compound & space group & theory & result \\
\hline
LuTiFe$_{11}$C & Imm2 & GGA-PBE & largest single-site spin moment (m$_{max}$) 2.540 μ_B \\
ordered Sn$_{0.0625}$Ge$_{0.0625}$Si$_{0.875}$ & P$\bar{4}$2m & GGA-PBEsol & ΔE$_f$ 0.04 eV/atom \\